Calculated properties

SnGe (R-3m) was studied in GFN1-xTB (tight binding), where its lowest optical phonon at the zone centre (negative if imaginary) equals 40.18 cm⁻¹.

InF₃ (#167) was studied in DFT (PBEsol), where its lowest optical phonon at the zone centre (negative if imaginary) equals 109.9 cm⁻¹, its mean electronic relative permittivity equals 2.344, its long-wavelength refractive index (mean over directions) equals 1.531 and its birefringence (extraordinary less ordinary index) equals 0.017. In the lab, InF3 (R-3c) shows a refractive index of 1.453 (at 589 nm).